We ran PBE0 on the Zr-F pair (Zr_Hf–F_i) in baddeleyite-type HfO2 (remark: Zr_Hf–F_i(+1) can rearrange into a lower defect; Zr_Hf–F_i can rearrange into a lower defect; F_i(+1) can rearrange into a lower defect; F_i can rearrange into a lower defect) and found that its E_b for (Zr_Hf-F_i)[+] from Zr_Hf[0] + F_i[+] (positive if bound) is 0.03 eV.
When the Zn-H pair (Zn_Al–H_i) in alpha-Al2O3 (R-3c, No. 167) is calculated with PBE0, the E_b for (Zn_Al-H_i)[2+] from Zn_Al[+] + H_i[+] (positive if bound) is 0.28 eV, the E_b for (Zn_Al-H_i)[+] from Zn_Al[0] + H_i[+] (positive if bound) is 0.44 eV, the E_b for (Zn_Al-H_i)[0] from Zn_Al[-] + H_i[+] (positive if bound) is 0.89 eV and the E_b for (Zn_Al-H_i)[2-] from Zn_Al[-] + H_i[-] (positive if bound) is -0.20 eV.
We ran HSE on N on O's site next to N on O's site in β-Ga2O3 (C2/m) and found that its E_b for Fermi level at the host's own trapped hole's level (positive if bound) is -1.12 eV, its E_b for Fermi level in the middle of the gap (positive if bound) is 1.93 eV, its E_b for Fermi level at the conduction band minimum (positive if bound) is -0.45 eV and its E_b for neutral pair from neutral constituents (positive if bound) is 1.93 eV.
When the C-C pair (CSi–CSi) in quartz (SiO2) (P3_221, No. 154) is calculated with PBE0, the E_b for (C_Si-C_Si)[+] from C_Si[0] + C_Si[+] (positive if bound) is 1.13 eV.
When Mg on Si's site next to interstitial H in 4H-SiC (P63mc) is calculated with HSE, the E_b for Fermi level at the valence band maximum (positive if bound) is 1.13 eV, the E_b for Fermi level in the middle of the gap (positive if bound) is 2.40 eV, the E_b for Fermi level at the conduction band minimum (positive if bound) is -0.34 eV and the E_b for neutral pair from neutral constituents (positive if bound) is 3.54 eV.
We ran PBE0 on Hf on In's site next to a vacancy of Ga in InGaZnO4 (P2/m) (an ordered alloy) (remark: Hf_In–v_Ga can rearrange into a lower defect; v_Ga(-2) can rearrange into a lower defect; v_Ga can rearrange into a lower defect) and found that its E_b for (Hf_In-V_Ga)[-] from Hf_In[+] + V_Ga[2-] (positive if bound) is 0.90 eV.
When the La-Sr pair (LaZr–SrHf) in ZrHfO4 (Pc, No. 7) (compositionally ordered alloy) is calculated with PBE0, the E_b for (La_Zr-Sr_Hf)[0] from La_Zr[0] + Sr_Hf[0] (positive if bound) is 0.38 eV, the E_b for (La_Zr-Sr_Hf)[-] from La_Zr[-] + Sr_Hf[0] (positive if bound) is 0.34 eV and the E_b for (La_Zr-Sr_Hf)[3-] from La_Zr[-] + Sr_Hf[2-] (positive if bound) is -0.17 eV.
We ran HSE on the Ge-Si pair (GeAl–SiAl) in AlN and found that its E_b for Fermi level at the valence band maximum (positive if bound) is -0.58 eV, its E_b for Fermi level in the middle of the gap (positive if bound) is -0.58 eV, its E_b for Fermi level at the conduction band minimum (positive if bound) is 1.13 eV and its E_b for neutral pair from neutral constituents (positive if bound) is 2.10 eV.
We ran HSE on the F-F pair (F_i–F_i) in GaN (remark: the host may rearrange around F_i–F_i(+2); a lower state of F_i–F_i(+2) may be missing; F_i can rearrange into a lower defect) and found that its E_b for (F_i-F_i)[2+] from F_i[+] + F_i[+] (positive if bound) is 3.89 eV.
When the F-vacancy pair (FO–VZr) in baddeleyite (ZrO2) is calculated with HSE (remark: the host may rearrange around F_O–v_Zr(+1); F_O–v_Zr can rearrange into a lower defect; the host may rearrange around v_Zr(0); v_Zr can rearrange into a lower defect), the E_b for (F_O-V_Zr)[+] from F_O[+] + V_Zr[0] (positive if bound) is 0.40 eV.
When La on Ca's site next to a vacancy of F in CaF2 (Fm-3m) is calculated with PBE0, the E_b for (La_Ca-V_F)[+] from La_Ca[+] + V_F[0] (positive if bound) is 0.11 eV, the E_b for (La_Ca-V_F)[0] from La_Ca[+] + V_F[-] (positive if bound) is 0.96 eV and the E_b for (La_Ca-V_F)[-] from La_Ca[0] + V_F[-] (positive if bound) is 0.65 eV.